* otherwise H-covered Ge(001)-2×1, reaction SiHCl3(g) → SiHCl2* + Cl* (dissociative adsorption; SiHCl2 goes to the Ge atom and Cl to the Sn atom) at the two atoms of one dimer (bare Ge and bare Sn), 2.56 nm² cell: r²SCAN+rVV10 ZPE contribution to the surface reaction barrier Ea, referenced to the adsorbed reactant -0.02 eV, zero-point vibrational energy (ZPVE) correction to the TS energy, relative to the separated reactants -0.01 eV, ZPE shift of the initial-state adsorption energy (before reaction) 0.01 eV, difference in zero-point energy between the product and the separated reactants (product minus reactants) 0.01 eV
* S-adsorbed Ge(100) (θ = 9.4 S/nm², clean starting surface: p(2×2), buckled dimers), reaction S(g) → S(surface), lateral cell area of 1.28 nm²: RPBE//r²SCAN+rVV10 (remark: r2SCAN+rVV10 missed its lab check on metals; a rebuilt layer, which a real surface needn't reach) mean ΔE_rxn from zero up to this coverage -3.53 eV
* monoclinic zirconium(IV) oxide (No. 14), N at an interstitial site (N(i)), spin-polarized, total moment 0 μB at charge state +5 and 1 μB at charge state +4, not the lowest-energy structure but a metastable one at charge state +5: r2SCAN (remark: one charge is never the lowest (negative U); an unsure charge correction; one charge would lose its carrier to a band; such values missed their lab check) ħω_eff, charge state q = +5, along the +5/+4 configuration coordinate 46 meV, reorganization energy in charge state +4, from the optimized geometry of charge state +5 1.46 eV, Huang–Rhys factor in charge state +4, starting from the geometry of charge state +5 28, ħω_eff, charge state q = +4, along the +5/+4 configuration coordinate 48 meV, emission linewidth at 0 K for electron capture by the +5 charge state 0.54 eV
* amorphous In-Ga-Zn-O (In:Ga:Zn = 1:3:2), Ga atom (bonded to 4 O at 1.81 to 1.89 Å), defect-free quenched configuration #6: HSE06 on r²SCAN geometries (remark: such values missed their lab check; a learned potential made the glass) ⁷¹Ga quadrupole coupling constant (C_Q) 11.6 MHz
* elementary step CH3CCHC(CH2)O* + * → CH2CCHC(CH2)O* + H* on NiAl(100) with Al termination: optB88-vdW//rev-vdW-DF2 (remark: not checked against measurements) ΔEr (each adsorbed species calculated separately) -0.37 eV
* bare Ru(0001) surface, band of the symmetric In-C stretch of CH3 bonded to In (one mode per cell) at the reacting site after the step InMe3 → InMe2* + Me*, lateral cell size 1.0 nm²: rev-vdW-DF2 (remark: not checked against measurements; the product may have lower forms) integrated IR absorption intensity per cell, polarised along the surface normal 2.9 km/mol
* MoO2 adsorbed on Mo(110) with an C precoverage of 7.1 nm⁻², simulation cell of 1.12 nm² in the surface plane: rev-vdW-DF2 (remark: the surface itself rearranges; the layer has a lower arrangement that the search missed; the search may have missed a lower arrangement of the layer; may include a further rebuilding of the surface) adsorption-induced work function change 0.12 eV
* moly disilicide (No. 139), phosphorus trapped by the silicon vacancy, 5 Mo and 9 Si around P, counting Si vacancy formation relative to pure Si, P supplied by PH3 with loss of H2: PBEsol on rescaled r²SCAN geometries (remark: not checked against measurements; vacancy energies converge slowly with the cell's size in this crystal) dissolution energy neglecting zero-point vibrations 0.15 eV, solution energy with zero-point vibrational energy (ZPVE) evaluated at the r2SCAN level -0.03 eV
* OH2 on S's site in free-standing monolayer 2H-MoS2: rev-vdW-DF2 (remark: the same atoms are lower as another defect; such values missed their lab check) (2+/+) defect level above the top of the valence band 0.11 eV, (2+/+) defect level below the bottom of the conduction band 1.62 eV, ε(+2/+1) − E_vac -6.05 eV, (+/0) defect level above the top of the valence band 0.32 eV, (+/0) defect level below the bottom of the conduction band 1.40 eV, ε(+1/0) − E_vac -5.84 eV
* amorphous GaZnO_x (Ga/Zn = 1/5), Zn atom (neighbours O at 1.94, 1.95 and 1.96 Å; nearest metal Zn at 2.51 Å; 2.25 Å from the defect) with the most spin in its sphere at an O vacancy holding one H (charge 0; as H on metal; the missing O was bonded to 5 Zn; nearest metals Zn at 2.0 Å, Zn at 2.2 Å, Zn at 2.2 Å, Zn at 2.4 Å and Zn at 2.5 Å): LAK on r²SCAN geometries (remark: not checked against measurements; a learned potential made the glass; it may ionize in a larger cell; the isotropic part lacks core polarization; this form is never the stable one in HSE06) A_iso(⁶⁷Zn) 334 MHz, ⁶⁷Zn hyperfine coupling Axx (smallest-magnitude principal value) 321 MHz, principal value of A(⁶⁷Zn) with the second-largest magnitude 324 MHz, zinc-67 principal hyperfine parameter A of largest magnitude 357 MHz
* bare wurtzite ZnO(10-10), ordered monolayer of the phosphonic acid C11H25O3P (R-PO(OH)2 → RPO3H* + H*, R = undecyl, H* on a surface anion): optB88-vdW on rev-vdW-DF2 geometries (remark: this kind of calculation missed its lab check; at one density or more, a proton has passed between the heads, so the equation gives their average form; at one density or more, protons moved, so the layer isn't quite the equation's product) molecular areal density of lowest energy per molecule (candidates 2.39, 2.98 and 3.98) 2.98 molecules/nm²
* amorphous In-Ga oxide (In:Ga = 1:2), Ga atom (bonded to 4 O at 1.81 to 1.88 Å), defect-free, quenched sample 3: HSE06 on r²SCAN geometries (remark: such values missed their lab check; a learned potential made the glass) ⁷¹Ga quadrupole coupling constant (C_Q) 11.6 MHz
* rock salt ZnO with Mn on 25% of the cation sites, stress-free, one quasi-random Zn36Mn12O48 cell: r²SCAN+rVV10 ECN of Zn 6.0, average bond distance of Zn to its bonded neighbors 2.136 Å, ECN of Mn 6.0, average bond distance of Mn to its bonded neighbors 2.181 Å, ECN of O 6.0, average bond distance of O to its bonded neighbors 2.147 Å
* amorphous InGaZnO4 surface carrying 6.9 × 10¹⁴ OH/cm², band of the antisymmetric C-H stretch of CH3 bonded to Sn (4 modes per cell) at the reacting site after the step O-SnMe3* + H2O → O-SnMe2(OH)* + CH4 (earlier: SnMe4 binds at O-H and loses Me as CH4), lateral cell size 1.2 nm²: r²SCAN+rVV10 (remark: not checked against measurements; one small patch, and a learned potential made the glass; the product may have lower forms) integrated IR absorption intensity per cell, polarised along the surface normal 3.1 km/mol
* gas-phase abstraction Nb((CH3)3CN)(N(CH3)2)3 + CH3 → Nb(CH3C(CH2)(CH3)N)(N(CH3)2)3 + CH4: r²SCAN-D4//ωB97X-D3(BJ) (remark: the same calculation in ωB97M-V missed its lab check on activation energies) enthalpy of activation at 298 K (doublet pathway, from separated reactants) 39.0 kJ/mol
* amorphous In-Ga-Zn-O (In:Ga:Zn = 2:3:1), O atom (bonded to 1 In and 2 Ga; 2.70 Å from the defect) at an O vacancy with one H 2.0 Å away (charge -1; as H on metal; the missing O was bonded to 1 In and 2 Ga; the metals nearest to the vacant site are In at 1.5 Å, Ga at 2.0 Å, Ga at 2.6 Å, Zn at 3.3 Å and Ga at 3.4 Å): LAK on r²SCAN geometries (remark: such values missed their lab check; a learned potential made the glass; it may ionize in a larger cell; metals trap two of the electrons, and in HSE06 such forms are almost never as stable as charge +1; the sign means little, as η is near 1) C_Q(¹⁷O) 2.95 MHz